Computed values

We ran Stillinger-Weber (force field) on HgSeTeZn in P3m1 (-1.5% equibiaxial strain in (001)) and found that its strain energy is 3.330 meV per atom and its average in-plane stress (tensile positive) is -1.312 GPa.
We ran PET-OMat-S (machine-learned potential) on K2PtS2 in Immm (+3% equibiaxial strain in (010)) and found that its strain energy is 12.18 meV per atom and its average in-plane stress (tensile positive) is 2.505 GPa.
When MgSn5 in P-62m (+2.25% uniaxial strain along [0001]) is calculated with PBEsol (remark: doubtful), the strain energy is 2.687 meV per atom.
When SnGe3 in P3m1 (-3% uniaxial strain along [11-20]) is calculated with MACE-MPA-0 (machine-learned potential), the strain energy is 6.049 meV per atom and the uniaxial normal stress (compression negative) is -2.463 GPa.
We ran GAM on ordered Ge0.125Si0.875 in Pmm2 (under uniaxial strain of +3% in the [001] direction) and found that its strain energy is 7.168 meV per atom and its uniaxial normal stress (compression negative) is 4.081 GPa.
We ran r2SCAN+D3(BJ) on FrAgCu2Se2 in C2/m (+2% biaxial strain in the (010) plane, other dimensions held) and found that its strain energy is 3.233 meV per atom and its average in-plane stress (tensile positive) is 0.783 GPa.
We ran SevenNet-l3i5+D3(BJ) (machine-learned potential) on Cs4TlCl5 in I4 (-1.2% uniaxial strain along [100]) and found that its strain energy is 0.258 meV per atom and its uniaxial normal stress (compression negative) is -0.173 GPa.
We ran r2SCAN on caesium hexachloroantimonate (CsSbCl6) in R-3 (-2.4% equibiaxial strain in (0001)) and found that its strain energy is 2.640 meV per atom and its average in-plane stress (tensile positive) is -0.631 GPa.
We ran PBEsol on ordered Mg0.75Cd0.25S in P-43m (under uniaxial strain of -1.5% in the [001] direction) and found that its strain energy is 0.454 meV per atom and its uniaxial normal stress (compression negative) is -0.389 GPa.
When zinc-blende cadmium monosulfide in F-43m (under uniaxial strain of -0.5% in the [001] direction) is calculated with rVV10, the strain energy is 0.062 meV per atom and the uniaxial normal stress (compression negative) is -0.113 GPa.
We ran PBEsol on KInC2O6 in R-3 (-0.8% biaxial strain in the (0001) plane) and found that its strain energy is 0.590 meV per atom and its average in-plane stress (tensile positive) is -0.897 GPa.
We ran PET-MAD-S 1.6 (machine-learned potential) on AsGa3N2 in P3m1 (+1% equibiaxial strain in (10-10)) and found that its strain energy is 2.187 meV per atom and its average in-plane stress (tensile positive) is 2.337 GPa.
We ran PET-MAD-S 1.6 (machine-learned potential) on tetragonal strontium titanium trioxide (under uniaxial strain of -1% in the [100] direction) and found that its strain energy is 0.994 meV per atom and its uniaxial normal stress (compression negative) is -2.692 GPa.
When Cd4Hg2STe5 in P3m1 (+2% biaxial strain in the (0001) plane) is calculated with PBEsol, the strain energy is 5.760 meV per atom and the average in-plane stress (tensile positive) is 1.349 GPa.
We ran PET-OMat-S (machine-learned potential) on ordered Zn0.5Cd0.5P2 in Pc (strained +4.5% in shear between [010] and [001]) and found that its strain energy is 4.770 meV per atom and its shear stress component is 1.540 GPa.
When barium carbodiimide (BaCN2) in R-3m (-0.5% equibiaxial strain in (0001)) is calculated with SCAN+rVV10, the strain energy is 0.337 meV per atom and the average in-plane stress (tensile positive) is -0.354 GPa.
When C3GeSi4 in Pmm2 (+2% equibiaxial strain in (001)) is calculated with PBEsol (remark: doubtful), the strain energy is 8.995 meV per atom.
We ran r2SCAN on Ca4Po3Te in Pm-3m (+3.6% biaxial strain in the (001) plane) and found that its strain energy is 22.10 meV per atom and its average in-plane stress (tensile positive) is 2.607 GPa.
When Be2CdS5Zn2 in R3m (+2% equibiaxial strain in (11-20)) is calculated with r2SCAN+D4, the strain energy is 7.179 meV per atom and the average in-plane stress (tensile positive) is 3.086 GPa.
When CsF6GaSn in P1 (under uniaxial strain of -2.4% in the [001] direction) is calculated with r2SCAN (remark: doubtful), the strain energy is 0.467 meV per atom and the uniaxial normal stress (compression negative) is -0.346 GPa.
When GeO6Sc2Zn in R3 (strained +5.4% in shear between [11-20] and [1-100]) is calculated with SevenNet-l3i5 (machine-learned potential), the strain energy is 8.404 meV per atom and the shear stress component is 4.285 GPa.
We ran LDA on BiInO4 in Cmmm (biaxially strained by +1.5% in the (001) plane, cell otherwise fixed) and found that its strain energy is 5.278 meV per atom and its average in-plane stress (tensile positive) is 4.598 GPa.
When GeO7Sc2Si in Cm (-0.75% equibiaxial strain in (001)) is calculated with PET-OMat-S (machine-learned potential), the strain energy is 0.802 meV per atom and the average in-plane stress (tensile positive) is -1.374 GPa.
We ran PBEsol on magnesium indium selenide (MgIn2Se4) in I-42m (+0.8% equibiaxial strain in (110)) and found that its strain energy is 0.734 meV per atom and its average in-plane stress (tensile positive) is 0.524 GPa.
When Ag3Ti in P6_3/mmc (+2% equibiaxial strain in (0001)) is calculated with HSE06 (remark: doubtful), the strain energy is 7.520 meV per atom and the average in-plane stress (tensile positive) is 3.283 GPa.
We ran vdW-DF2 on calcium metavanadate (CaV2O6) in C2/m (uniaxial strain ∥ [001]: +1%, transverse dimensions constant) and found that its strain energy is 0.198 meV per atom and its uniaxial normal stress (compression negative) is 0.897 GPa.
When Ag2C3CuN3S3 in Cm (+3.6% equibiaxial strain in (001)) is calculated with PBEsol, the strain energy is 7.824 meV per atom and the average in-plane stress (tensile positive) is 1.669 GPa.
When orthorhombic NiGe in Pnma (+1.5% uniaxial strain along [010]) is calculated with r2SCAN (remark: doubtful), the strain energy is 0.846 meV per atom.
We ran PET-MAD-S 1.6 (machine-learned potential) on IrSiTa in F-43m (biaxially strained by -2.25% in the (001) plane, cell otherwise fixed) and found that its strain energy is 26.90 meV per atom and its average in-plane stress (tensile positive) is -11.51 GPa.
We ran SevenNet-l3i5 (machine-learned potential) on O7Si2SrTi in Cmcm (under uniaxial strain of -0.75% in the [001] direction) and found that its strain energy is 0.524 meV per atom and its uniaxial normal stress (compression negative) is -1.738 GPa.
When aluminium nitride (AlN) in Fm-3m (biaxially strained by -3.6% in the (001) plane, cell otherwise fixed) is calculated with r2SCAN+D3(BJ)-ATM, the strain energy is 49.69 meV per atom and the average in-plane stress (tensile positive) is -29.89 GPa.
When α-lithium iodate (-0.8% equibiaxial strain in (0001)) is calculated with r2SCAN, the strain energy is 0.655 meV per atom and the average in-plane stress (tensile positive) is -0.997 GPa.